Computed values

* diamond cubic Si (space group Fd-3m, no. 227), Pt at a substitutional site complexed with an interstitial O atom, charge -1, spin 1/2, about Cs symmetry, nucleus: Si with 4 Si at 2.32 to 2.37 Å, 3.86 Å from the atom with the most spin, mean of 2 alike: r2SCAN on HSE06 geometries (remark: sensitive to the k-mesh; the isotropic part lacks core polarization) isotropic ²⁹Si hyperfine coupling a -28.3 MHz, axial ²⁹Si hyperfine coupling b (A∥ = a + 2b) -3.06 MHz
* amorphous Al2O3 surface with an OH density of 7.2 nm⁻², reaction C5HF6O2* + H* → Hhfac at a full inhibitor layer of hexafluoroacetylacetone (enol) (bound by Hhfac + OH* → C5HO2F6* + H2O; 2.7 per nm²), lateral cell area: 1.11 nm²: transition-state theory on HSE06-D3(BJ)//r2SCAN+rVV10 (remark: r2SCAN+rVV10 missed its lab check on layers' densities and losses; one patch of a glass that a learned potential made; the loss may only thin the layer; the slab has a lower form) log10 of the net rate per site in s⁻¹, ignoring competing reactions (150 °C) 0.5, log10 of the net rate per site in s⁻¹, ignoring competing reactions (250 °C) 3.0, log10 of the net rate per site in s⁻¹, ignoring competing reactions (350 °C) 4.7, log10 of the net rate per site in s⁻¹, ignoring competing reactions (450 °C) 5.9
* pristine Ru(0001), reaction Hf(NMe2)4 → C8H23HfN4* + H* (by C-H scission; Hf(NMe2)4 = tetrakis(dimethylamido)hafnium) at a full inhibitor layer of methanesulfonic acid (bound by MeSO3H → CH3SO3* + ½ H2; 5.7 per nm²), less one molecule per cell,, lateral cell area: 1.57 nm²: r2SCAN+rVV10 (remark: the inhibitors move aside, over an unknown barrier) reacting C-H distance at the transition state 1.78 Å, reacting H-Ru distance at the transition state 1.73 Å, reacting C-Ru distance at the transition state 3.44 Å
* V_O–N complex near the a-Al2O3/a-InGaZn4O7 interface, 1.9 Å deep in a-Al2O3, measured from interface 1: TASK (remark: one site in one model; a metastable level in HSE06; the same calculation in HSE06 missed its lab check) transition level above valence band of amorphous InGaZn4O7 (+1/0) 0.70 eV
* zinc-blende Si0.5Ge0.5, missing Ge atom, an ordered alloy, charge -2, spin 1, about D2d symmetry, nucleus: Ge with 4 Si at 2.41 to 2.51 Å, 2.51 Å from the atom with the most spin, mean of 4 alike: PBEsol on HSE06 geometries (remark: a lower, rearranged state exists; the state is in doubt) net spin on the atom (in its Voronoi cell) 0.056 electrons
* amorphous In-Zn oxide (In:Zn = 1:5), In atom (with a share of the trapped electrons; neighbours O at 2.10, 2.21 and 2.23 Å; nearest metal Zn at 2.60 Å; 4.26 Å from the defect) at interstitial H (charge -1; as a hydroxyl; nearest metals Zn at 2.3 Å, Zn at 2.3 Å, Zn at 2.6 Å, Zn at 2.7 Å and Zn at 2.9 Å): LAK on r2SCAN geometries (remark: such values missed their lab check, which had only other elements; a learned potential made the glass; it may ionize in a larger cell; metals trap two of the electrons, and in HSE06 such forms are almost never as stable as charge +1) quadrupole coupling C_Q of ¹¹⁵In -296 MHz, field-gradient asymmetry η 0.33
* SiH2(OH)-GeH3 + H2O2 reaction in water (Si–Ge bond oxidation, cluster model of SiGe), 3 additional explicit water molecules, 1 M etchant, stepwise oxidation: ωB97M-V/SMD//B3LYP-D4 (remark: this method missed its lab check) Gibbs energy of the reactant complex relative to the separated reactants (25 °C) 24.8 kJ/mol, Gibbs energy of the first intermediate relative to the separated reactants (adduct, 25 °C) 86.0 kJ/mol, Gibbs energy of the second intermediate relative to the separated reactants (adduct, 25 °C) 37.3 kJ/mol, Gibbs energy of the third transition state relative to the separated reactants (Ge-O forms, Si-Ge breaks, O-O breaks and H transfer, 25 °C) 89.5 kJ/mol, Gibbs energy of the product complex relative to the separated reactants (25 °C) -445.6 kJ/mol
* TiO2 anatase, (001) epilayer, biaxial strain +2%, SG I41/amd, parent anatase axes, a ≤ b, single domain, T = 0 K, const. strain: r2SCAN+rVV10 with PBEsol's Born charges and ε∞ (remark: this method missed its lab check) mean static permittivity 82.7, static permittivity normal to the film 26.6, static permittivity along a 111, static permittivity along b 111, static permittivity along c 26.6
* alpha-quartz SiO2 (space group P3221), F on O's site, net spin 0 μB at charge +1 and 1 μB at charge 0: HSE06 (remark: one charge is never the lowest (negative U); from an extrapolated curve; such values missed their lab check) relaxation energy (charge 0, from the geometry of charge +1) 3.71 eV
* amorphous HfO2 with 6.7 OH per nm², carrying the product of Ru(dmbd)(CO)3 → Ru(dmbd)(CO)2* + CO, reaction Ru(dmbd)(CO)2* + H2 → Ru(dmbd)(CO)2(H2) (which leaves the surface), 1.19 nm² cell: optB88-vdW//r2SCAN+rVV10 (remark: not checked against measurements; a lower path may exist; one patch of a glass that a learned potential made; the precursor's own reaction is doubtful; the reference surface relaxed to a lower form; the saddle may be that of another motion) transition-state energy (relative to the separated reactants) 0.49 eV
* InGaZnO4 (space group P2/m, no. 10), Li incorporated on the Zn sublattice complexed with W incorporated on the In sublattice, cation-ordered structure, lowest-energy configuration for each charge state: DD-r2SCAN (remark: the supercell may bias an open shell's anisotropy; not checked against measurements) lowest principal value of the elastic dipole (positive if it expands the crystal) (charge +1, Fermi level at the valence band top) -8.2 eV, middle principal value of the elastic dipole (positive if it expands the crystal) (charge +1, Fermi level at the valence band top) -4.2 eV, highest principal value of the elastic dipole (positive if it expands the crystal) (charge +1, Fermi level at the valence band top) -0.1 eV
* zinc-blende GaSb (space group F-43m, no. 216), Cl incorporated on the Sb sublattice: DD-RSH-CAM (remark: a charge may not be stable) lowest stable charge -2 e
* cubic BAs (space group F-43m), Co on B's site, charge -1, 3 unpaired electrons: r2SCAN + T-matrix (remark: not checked against measurements; leaves out scattering by the defect's spin or reorientation) resonant phonon-scattering frequency 3.8 THz
* the gas-phase reaction PMe3 + HF → PMe2F + CH4: PBE0-D3(BJ) (remark: not checked against measurements; the barrier from the reactants' complex may be much higher) activation enthalpy at 298 K (one step, from separated reactants) 238.1 kJ/mol, activation entropy at 298 K and 1 bar (one step, from separated reactants) -128 J/(mol K)
* Si adatom on Ti5Si3(10-11) (Mn5Si3 prototype, Si/Ti termination), unreconstructed, termination with the lowest surface energy: GGA-PBEsol (remark: the same calculation in r2SCAN missed its lab check on pure metals' adatoms; a lower path may exist; uses lower magnetic states in which it wasn't relaxed) migration barrier (along [010]) 1.28 eV, activation energy of diffusion, formation plus migration (along [010], stoichiometric crystal at 300 °C) 2.04 eV, migration barrier counted from the lowest metastable state on its path (along [010]) 1.01 eV, migration barrier (across [010]) 1.32 eV, activation energy of diffusion, formation plus migration (across [010], stoichiometric crystal at 300 °C) 2.08 eV
* reaction chain-C6* → CCCCC* + C* on Al-terminated θ-CuAl2(001), chain-C6: a chain of bare carbon atoms: RPBE//rev-vdW-DF2 (remark: the surface itself rearranges) activation barrier from the adsorbed reactant 1.50 eV
* an isolated pair of neutral N and In atoms, lowest electronic state found, head-on collision, by centre-of-mass energy: scalar-relativistic CCSD(T) (remark: not checked against measurements) distance of closest approach (at 1000 eV) 0.4444 Å, distance of closest approach (at 3000 eV) 0.2853 Å
* MoOI3 on Mo(110): rev-vdW-DF2 (remark: this method missed its lab check on binding energies; some starts fell apart, so it may be short-lived) harmonic free energy of adsorption at 10 Pa (200 °C) -5.42 eV, harmonic free energy of adsorption at 10 Pa (300 °C) -5.11 eV, harmonic free energy of adsorption at 10 Pa (400 °C) -4.80 eV
* Sn(iPr)(NMe2)3 adsorbed on bare Cu(111), coverage 0.67 per nm², reacted: split into SnC7H19N2 (on Cu) and C2H6N (on Cu), 1 Sn-N bond opened: r2SCAN+rVV10 (remark: this method missed its lab check; other products may be lower) reactive adsorption energy from the gas (negative if exothermic) -2.87 eV
* vacancy of Se beside a vacancy of Se across the layer in free-standing monolayer GeSe (puckered): rev-vdW-DF2 (remark: the same atoms are lower as another defect; an unsure charge correction; such values missed their lab check) transition level above valence band (-1/-2) 1.30 eV, transition level below conduction band (-1/-2) -0.12 eV, transition level relative to the vacuum level (-1/-2) -3.41 eV
* glassy phosphosilicate network of composition Si32P4O74 with 0.125 P atoms per Si, reaction Si-O + H2O → Si-OH + H-O of one molecule with one Si-O bond, for cleavage of one 1.62 Å bond selected for a low transition-state energy, where the attacked Si has 4 O neighbors and the departing O has 2 Si neighbors, with an Si–O–Si angle of 132°: r2SCAN+rVV10 (remark: this method missed its lab check on reaction energies; the glass is a bond-switching model) reaction energy (from the free gas and the empty glass, negative if favourable) -0.45 eV
* the gas-phase ligand exchange TaI5 + Si2H6 → TaHI4 + SiH3SiH2I: transition-state theory with Eckart tunneling on r2SCAN-D4//ωB97X-D3(BJ) (remark: not checked against measurements) log10 of the rate constant in cm³ molecule⁻¹ s⁻¹ (100 °C, high-pressure limit) -24.3, log10 of the rate constant in cm³ molecule⁻¹ s⁻¹ (200 °C, high-pressure limit) -22.3, log10 of the rate constant in cm³ molecule⁻¹ s⁻¹ (300 °C, high-pressure limit) -20.9, log10 of the rate constant in cm³ molecule⁻¹ s⁻¹ (400 °C, high-pressure limit) -20.0
* gallium zinc oxide (amorphous, 2 Ga per 1 Zn), O atom (of those within 4 Å) whose 1s level changes most at an O vacancy holding one H (charge -1; with two electrons trapped on metals): HSE06 ΔSCF on r2SCAN geometries (remark: not checked against measurements; a learned potential made the glass; without the cell's charged background, about 0.2 eV higher per unit of positive charge; some sites include a lasting rearrangement of the glass; most sites are probably less stable than at charge +1) core-level O 1s binding-energy shift (relative to its element's mean in the defect-free film, mean over 6 sites) -0.40 eV, core-level O 1s binding-energy shift (relative to its element's mean in the defect-free film, lowest of 6 sites) -1.03 eV, core-level O 1s binding-energy shift (relative to its element's mean in the defect-free film, highest of 6 sites) 0.64 eV
* C + Ir system (two neutral atoms in free space), lowest electronic state found, relative to the separated-atom limit: scalar-relativistic LDA (remark: not checked against measurements; lacks spin-orbit coupling, which matters here) interaction energy (1.4 Å apart) -6.805 eV
* gaseous RuBr2(CO)2, name: dibromodicarbonylruthenium: ωB97M-V//ωB97X-D3(BJ) ground-state spin multiplicity 1
* SiH4 on clean RuAl(110), coverage 1.00 per nm², reacted: split into SiH2 (on Ru) and 2 × H (on Ru), 2 Si-H bonds opened: RPBE shortest bond from adsorbate Si to surface Ru 2.43 Å
* rutile SnO2 (space group P42/mnm, no. 136), Cu incorporated on the Sn sublattice, lowest-energy configuration for each charge state: HSE06 (remark: the spin is unsure; the supercell may bias an open shell's anisotropy; not checked against measurements) lowest principal value of the elastic dipole (positive if it expands the crystal) (charge 0) -9.2 eV, middle principal value of the elastic dipole (positive if it expands the crystal) (charge 0) -5.7 eV, highest principal value of the elastic dipole (positive if it expands the crystal) (charge 0) -1.0 eV
* Dy-doped m-HfO2 (P21/c), 18.8 cat% Dy, with 4.69% compensating O vacancies, 0 GPa, Hf26Dy6O61 quasirandom supercell, single configuration: r²SCAN mean static permittivity (at fixed strain) 17.2, lowest principal static permittivity (at fixed strain) 15.2, middle principal static permittivity (at fixed strain) 17.7, highest principal static permittivity (at fixed strain) 18.6
* the gas-phase dissociation SiMe2(OiPr) → SiMe2 + OiPr: B2GP-PLYP-D3(BJ)//ωB97X-D3(BJ) (remark: not checked against measurements) bond dissociation energy at 0 K 3.92 eV
* gaseous Ta(NEtMe)3⁺, doublet, cation of: tris(ethylmethylamido)tantalum: ωB97X-D3(BJ) Hirshfeld charge on the Ta atom 0.67 e, Hirshfeld charge on each ethylmethylamido ligand 0.10 e, Hirshfeld spin population on the Ta atom 0.96, Hirshfeld spin population on each ethylmethylamido ligand 0.01
* monoclinic P21/c Hf0.5Zr0.5O2, 0% biaxial strain relative to the polar phase's (011) plane, lowest-energy orientation for this phase, one Hf16Zr16O64 SQS cell: r2SCAN+rVV10 volume per cation site 36.03 Å³, mean in-plane stress (positive if tensile) 10.7 GPa
* first transition state for Ge-Si bond cleavage by F⁻ in the SiGe cluster model Ge(SiH3)(OH)2-SiH3 in water, 1 further explicit water, etchant at 1 mol/L, associative path; at this point: Ge-F forms: ωB97M-V/SMD//B3LYP-D4 Ge-Si Wiberg bond order (bond to the leaving group) 0.94, intrinsic atomic orbital charge on the central Ge 0.88 e, intrinsic atomic orbital charge on the leaving Si 0.40 e, Ge-F Wiberg bond order (forming bond) 0.06